crystal, symmetry, functional, result
PtNi3Y4, No. 25, r2SCAN meta-GGA, imaginary part of the interband dielectric function at 3 eV 11; imaginary part of the interband dielectric function at 5 eV 5.8
AlPt6Ti, No. 123, r2SCAN meta-GGA, imaginary part of the interband dielectric function at 0.5 eV 15; imaginary part of the interband dielectric function at 0.75 eV 32; imaginary part of the interband dielectric function at 1 eV 34; imaginary part of the interband dielectric function at 1.25 eV 41; imaginary part of the interband dielectric function at 1.5 eV 39; imaginary part of the interband dielectric function at 2 eV 35
Fe2MgCu3O8, No. 166, r2SCAN+U, imaginary part of the interband dielectric function at 3 eV 5.4; imaginary part of the interband dielectric function at 5 eV 3.3
Sn5Pd4Mg, No. 12, r2SCAN meta-GGA, imaginary part of the interband dielectric function at 0.5 eV 83; imaginary part of the interband dielectric function at 0.75 eV 54; imaginary part of the interband dielectric function at 1 eV 43; imaginary part of the interband dielectric function at 1.25 eV 34; imaginary part of the interband dielectric function at 1.5 eV 29; imaginary part of the interband dielectric function at 2 eV 22
TaZrC, No. 59, r2SCAN meta-GGA, imaginary part of the interband dielectric function at 3 eV 12; imaginary part of the interband dielectric function at 5 eV 10
MnTi2Zr, No. 71, r2SCAN meta-GGA, imaginary part of the interband dielectric function at 0.5 eV 36; imaginary part of the interband dielectric function at 0.75 eV 40; imaginary part of the interband dielectric function at 1 eV 36; imaginary part of the interband dielectric function at 1.25 eV 28; imaginary part of the interband dielectric function at 1.5 eV 29; imaginary part of the interband dielectric function at 2 eV 32
ZrPd2Pt, Cmcm, r2SCAN meta-GGA, imaginary part of the interband dielectric function at 3 eV 24; imaginary part of the interband dielectric function at 5 eV 11
GaInCu2Ni2Ti2, No. 115, r2SCAN meta-GGA, imaginary part of the interband dielectric function at 0.5 eV 19; imaginary part of the interband dielectric function at 0.75 eV 34; imaginary part of the interband dielectric function at 1 eV 44; imaginary part of the interband dielectric function at 1.25 eV 30; imaginary part of the interband dielectric function at 1.5 eV 19; imaginary part of the interband dielectric function at 2 eV 14
V4C2AsS, P-6m2, r2SCAN meta-GGA, imaginary part of the interband dielectric function at 0.5 eV 104; imaginary part of the interband dielectric function at 0.75 eV 73; imaginary part of the interband dielectric function at 1 eV 45; imaginary part of the interband dielectric function at 1.25 eV 33; imaginary part of the interband dielectric function at 1.5 eV 25; imaginary part of the interband dielectric function at 2 eV 16
CaPd6Bi, P4/mmm, r2SCAN meta-GGA, imaginary part of the interband dielectric function at 0.5 eV 28; imaginary part of the interband dielectric function at 0.75 eV 33; imaginary part of the interband dielectric function at 1 eV 29; imaginary part of the interband dielectric function at 1.25 eV 31; imaginary part of the interband dielectric function at 1.5 eV 41; imaginary part of the interband dielectric function at 2 eV 23
AuAs2, No. 205, r2SCAN meta-GGA, imaginary part of the interband dielectric function at 0.5 eV 45; imaginary part of the interband dielectric function at 0.75 eV 36; imaginary part of the interband dielectric function at 1 eV 21; imaginary part of the interband dielectric function at 1.25 eV 20; imaginary part of the interband dielectric function at 1.5 eV 21; imaginary part of the interband dielectric function at 2 eV 26
In4LaSr, No. 216, r2SCAN meta-GGA, imaginary part of the interband dielectric function at 0.5 eV 74; imaginary part of the interband dielectric function at 0.75 eV 64; imaginary part of the interband dielectric function at 1 eV 42; imaginary part of the interband dielectric function at 1.25 eV 41; imaginary part of the interband dielectric function at 1.5 eV 28; imaginary part of the interband dielectric function at 2 eV 17